First-principles data

[r2SCAN meta-GGA] Ti4C3N (space group #166), neutral C on the N site, 32 atoms/cell: density of states within about 0.4 eV of the Fermi energy = 0.175 states/eV per atom
[DFT (PBE)] Ir2Ni, (0001) film, about 13 Å thick ({111} on the underlying cubic axes), with Ru for the outermost Ir (remark: doubtful): density of states within about 0.2 eV of the Fermi energy = 1.560 states/eV per atom, maximum local spin moment = 0.185 μB
[DFT (PBEsol)] Sr3CuFe2O6 (space group #123), neutral vacancy on the Sr sublattice (site 2 of 2), 48 atoms/cell (remark: doubtful): net μ_spin per cell = 25.53 μB
[DFT (PBE)] B1 lanthanum monoselenide (1 1 0) surface, 10.6 Å thin film: density of states within about 0.2 eV of the Fermi energy = 0.649 states/eV per atom
[DFT (PBEsol)] CoCuAl (space group #107): mean atomic volume = 11.5 Å³ per atom
[r2SCAN meta-GGA] α2-Ti3Ga, W-for-Ti substitution, 1 of 18 replaced: c-axis length = 4.604 Å, average of the 12 shortest interatomic distances from the doping site = 2.826 Å, volumetric strain based on volume per atom = -0.533 %
[PW91] FeCo (space group Pm-3m): maximum local spin moment = 2.715 μB [experiment: ordered moment = 2.9 μB (for Fe, ordered alloy, neutron diffraction and magnetometer)]
[DFT (PBE)] Y3Ag2 (space group #127): formation energy per atom = -0.25 eV per atom
[r2SCAN meta-GGA] Ga6Al2P7As (space group #156), neutral vacancy on the Al sublattice (next to 4 P), 48 atoms/cell: mean outward NN displacement Δr around the defect = -0.106 Å, max. displacement of host atoms = 0.120 Å
[DFT (PBE)] RbKH2 (11-20) surface (space group #166), 8.3 Å thin film: ionization potential = 3.33 eV
[DFT (PBE)] Cd5SSe4 (space group #44): formation energy per atom = -0.63 eV per atom
[DFT-LDA] HfTiN2Cl2 (space group #25), ultrathin sheet, number of layers: 1 (remark: doubtful: it includes the strain energy of another functional's geometry): formation energy per atom = -1.96 eV per atom
[DFT (PBEsol)] Ti2NbN3 (space group I4/mmm): formation energy per atom = -1.70 eV per atom
[r2SCAN meta-GGA] rock-salt zirconium monocarbide (1 1 0) surface, 11.6 Å thin film: γ_surf = 3.46 J m⁻² [experiment: ZrC (Fm-3m): mean surface energy = 0.9 J/m²]
[r2SCAN meta-GGA] Al4NPAs2 (space group #8): cell parameter a = 13.78 Å, b = 3.755 Å, c-axis length = 6.469 Å
[r²SCAN+rVV10] TaWS3Te (space group #156), neutral W self-interstitial, 24-site supercell, all Δμ = 0 relative to the elemental phases (remark: doubtful: it includes the strain energy of another functional's geometry): defect formation enthalpy ΔHf = 1.08 eV